Calculated properties

## ZrRu2Si2 [I4/mmm]
OFR2 results
DOS within ~0.2 eV of EF: 0.379 states/eV per atom

## Sc6SiGeC2 [Fm-3m], +1.6% biaxial strain in the (001) plane, other dimensions held
LDA results
DOS within ~0.2 eV of EF: 0.497 states/eV per atom

## TaCuSi2 [P4/nmm]
MS-B86bl results
DOS within ~0.2 eV of EF: 0.169 states/eV per atom

## GaAl3N2Sb2 [P-4m2]
r2SCAN results
DOS within ~0.2 eV of EF: 0.200 states/eV per atom